Computed values

β-Si3N4, point defect Si_N, charge 0, spin 1/2, on the N site with 3 Si at a mean 1.73 Å, about C3h symmetry, nucleus: N with 3 Si at 1.73 Å, 5.78 Å from the atom with the most spin, mean of 2 alike / DD-PBE0 on HSE06 geometries (remark: this charge is never the stable one) / a_iso(¹⁴N) 0.55 MHz / dipolar hyperfine coupling T of ¹⁴N (A∥ = A_iso + 2T) 0.23 MHz / ¹⁴N NQCC -2.31 MHz / N↑ − N↓ in the atom's Voronoi cell 0.004 electrons
AlN, point defect C_Al, charge -2, spin 1/2, about Cs symmetry, nucleus: N with 4 Al at 1.83 to 1.89 Å, 2.75 Å from the atom with the most spin / PBEsol on HSE06 geometries (remark: this charge is never the stable one) / a_iso(¹⁴N) 7.16 MHz / dipolar hyperfine coupling T of ¹⁴N (A∥ = A_iso + 2T) 1.14 MHz / ¹⁴N NQCC -0.48 MHz / N↑ − N↓ in the atom's Voronoi cell 0.023 electrons
GaN, point defect V_Ga, charge -2, spin 1/2, about Cs symmetry, nucleus: N with 4 Ga at 1.94 to 1.96 Å, 2.97 Å from the atom with the most spin, mean of 2 alike / PBEsol on HSE06 geometries / a_iso(¹⁴N) 3.42 MHz / dipolar hyperfine coupling T of ¹⁴N (A∥ = A_iso + 2T) 1.90 MHz / ¹⁴N NQCC -0.12 MHz / N↑ − N↓ in the atom's Voronoi cell 0.035 electrons
sinoite (Si2N2O), V_Si–O_N pair, charge -2, spin 1/2, about C1 symmetry, nucleus: N with 2 Si at 1.64 Å, 2.73 Å from the atom with the most spin / DD-PBE0 on HSE06 geometries / a_iso(¹⁴N) 36.2 MHz / dipolar hyperfine coupling T of ¹⁴N (A∥ = A_iso + 2T) 8.12 MHz / ¹⁴N NQCC -1.30 MHz / N↑ − N↓ in the atom's Voronoi cell 0.163 electrons
θ-Al2O3 (C2/m), point defect N_O, charge +2, spin 1/2, on the O site with 3 Al at a mean 1.83 Å, about C1 symmetry, nucleus: N with 1 O at 1.38 Å and 2 Al at 1.91 to 2.08 Å, part of the defect and with the most spin / PBEsol on HSE06 geometries / a_iso(¹⁴N) 18.6 MHz / dipolar hyperfine coupling T of ¹⁴N (A∥ = A_iso + 2T) 33.3 MHz / ¹⁴N NQCC -6.43 MHz / N↑ − N↓ in the atom's Voronoi cell 0.641 electrons
4H-SiC (P6_3mc), O_i–N_C pair, 4H polytype, charge 0, spin 1/2, on the quasi-cubic site of C, about Cs symmetry, nucleus: N with 4 Si at 1.81 to 1.95 Å, part of the defect, 1.95 Å from the atom with the most spin / DFT-HSE06 (remark: this charge is never the stable one) / a_iso(¹⁴N) 53.0 MHz / dipolar hyperfine coupling T of ¹⁴N (A∥ = A_iso + 2T) 1.63 MHz / ¹⁴N NQCC -1.61 MHz / ηQ 0.49 / N↑ − N↓ in the atom's Voronoi cell 0.060 electrons / local s-channel spin population (PAW-sphere projection) 0.016 electrons
bixbyite In2O3 (Ia-3), point defect N_O, charge 0, spin 1/2, about C1 symmetry, nucleus: N with 4 In at 2.13 to 2.48 Å, part of the defect and with the most spin / DFT-HSE06 / a_iso(¹⁴N) 23.2 MHz / dipolar hyperfine coupling T of ¹⁴N (A∥ = A_iso + 2T) 36.5 MHz / ¹⁴N NQCC 5.35 MHz / ηQ 0.04 / N↑ − N↓ in the atom's Voronoi cell 0.835 electrons / local s-channel spin population (PAW-sphere projection) 0.019 electrons
quartz (SiO2) (P3_221), N_O–Al_Si pair, charge 0, spin 1, about C1 symmetry, nucleus: N with 1 Si at 1.77 Å and 1 Al at 1.93 Å, part of the defect and with the most spin / PBEsol on HSE06 geometries / a_iso(¹⁴N) 17.1 MHz / dipolar hyperfine coupling T of ¹⁴N (A∥ = A_iso + 2T) -19.9 MHz / ¹⁴N NQCC -4.65 MHz / N↑ − N↓ in the atom's Voronoi cell 1.658 electrons
Si, N_i–As_Si pair, charge +1, spin 1/2, about C1 symmetry, nucleus: N with 3 Si at 1.74 to 1.79 Å, part of the defect, 1.74 Å from the atom with the most spin / PBEsol on HSE06 geometries (remark: this charge is never the stable one) / a_iso(¹⁴N) 4.80 MHz / dipolar hyperfine coupling T of ¹⁴N (A∥ = A_iso + 2T) 0.61 MHz / ¹⁴N NQCC -2.14 MHz / N↑ − N↓ in the atom's Voronoi cell 0.014 electrons